DFT results

According to DFT-PBEsol, YCrNi4 [F-43m] has a near-Fermi-level density of states (DOS, window half-width ≈ 0.2 eV) of 1.082 states/eV per atom, a spin polarisation in the vicinity of the Fermi level of -3.46 % and a largest atomic spin magnetic moment of 3.359 Bohr magnetons.
According to HISS, La2Pd4Sn3Si [P-4m2] has a near-Fermi-level density of states (DOS, window half-width ≈ 0.2 eV) of 0.397 states/eV per atom.
According to DFT-PBEsol, Hf₃Ta₂Co₂ [C2/m, no. 12] (under 8 GPa pressure) has a near-Fermi-level density of states (DOS, window half-width ≈ 0.2 eV) of 0.768 states/eV per atom.
According to rev-vdW-DF2, hexagonal TeSb₂ [P-3m1, no. 164] (under 1 GPa pressure) has a near-Fermi-level density of states (DOS, window half-width ≈ 0.2 eV) of 0.069 states/eV per atom.